Formula  Symmetry  System  Method  Result  measured
FeCoP  P-62m  -  r2SCAN+SOC  orbital moments (spins along c, Fe) 0.039 μB; orbital moments (spins along a, Fe) 0.041 μB  -
Ca3Ga2  P4/mbm  -  r2SCAN meta-GGA  net moment 0.00 μB/atom  -
RaNiOsO6  P312  189Os Mössbauer spectrum  r2SCAN meta-GGA  quadrupole coupling (Os) -2.57 mm/s; field gradient Vzz (Os) -3.61 ×10²¹ V/m²; field gradient's asymmetry (Os) 0.05  -
CsNbB2O6  Pmn2_1  B interstitial (B_i), at the allowed chemical potentials that minimize its formation energy  r2SCAN with HSE06 band edges  formation energy with Fermi level in mid gap -1.47 eV  -
ZrNb2C2  Immm  -  r2SCAN meta-GGA  energy above hull 19 meV/atom  -
VCo2Zn  Fm-3m  -  r2SCAN+SOC  magnetic anisotropy constant -0.58 MJ/m³; magnetic anisotropy energy -0.085 meV per magnetic atom  -
chalcopyrite CuAlSe2  I-42d  on the r2SCAN structure  G₀W₀@r2SCAN  calculated band gap 2.44 eV  band gap 2.7 eV
Mn2CrV3(PO4)6  P1  -  r2SCAN+U shifted to the HSE06 gap  onset of direct absorption at 10 per μm 1.91 eV  -
YAuTe2  Cc  -  r2SCAN+rVV10  field gradient Vzz (Au) 39.9 ×10²¹ V/m²; field gradient's asymmetry (Au) 0.34; quadrupole coupling size (Au) 527 MHz; highest NQR line (Au) 269 MHz  -
Ca2LaPd  Cmcm  -  r2SCAN meta-GGA  mean Bader charge (La) 0.14 e  -
CsPaOsO6  Imma  189Os Mössbauer parameters  r2SCAN meta-GGA  quadrupole coupling (Os) -12.30 mm/s; field gradient Vzz (Os) -17.3 ×10²¹ V/m²; field gradient's asymmetry (Os) 0.35  -
La2IrSn3  Cm  -  r2SCAN meta-GGA  field gradient Vzz (Ir) -11.1 ×10²¹ V/m²; field gradient's asymmetry (Ir) 0.97; quadrupole coupling size (Ir) 218 MHz; highest NQR line (Ir) 125 MHz  -
CuBxFe1−xS2 (x = 0.25)  I-42d  randomly mixed alloy  r2SCAN meta-GGA  net spin moment 0.00 μB/atom  -
Fr2YbAgF6  Fm-3m  -  r2SCAN meta-GGA  mean Bader charge (Fr) 0.93 e; mean Bader charge (Ag) 0.80 e; mean Bader charge (Yb) 2.27 e; mean Bader charge (F) -0.82 e  -
K4SnO4  P-1  Cl dopant on an O site (Cl_O), 2i, frac. coords. 0.13 0.66 0.58, growth conditions minimizing the defect's E_form  r2SCAN with HSE06 band edges  formation energy with Fermi level at valence band top (charge +1) -0.89 eV; formation energy with Fermi level at valence band top (charge 0) 2.15 eV  -
6H-Ba3ZnSb2O9  -  -  r2SCAN meta-GGA  hole Frohlich coupling 4.71; hole polaron binding 247 meV  -